Simulation summary

r²SCAN+rVV10 predicts that S-on-O substitution near the interface between an amorphous HfO2 overlayer and a MoS2 monolayer (0.9 Å into the amorphous HfO2 from interface 2, at a site bonded to 3 Hf, Fermi level at the VBM of monolayer MoS2, against orthorhombic S8 and O2 molecules) (remark: one site in one model; includes a wider rearrangement of the stack; not converged with the cell's size; not checked against measurements) has an E_form(q = +4) of -0.46 eV and an E_form(q = +3) of 0.66 eV.